Task: estimate the DFT-r2SCAN result for cadmium impurity at the CSL Σ5 (210)[001] symmetric tilt boundary in fcc aluminum (most stable site, solute coverage of 1 atom per 0.89 nm²).
Answer: minimum Cd-Al distance from the solute 2.97 angstrom and Cd solute Voronoi volume 20.3 Å^3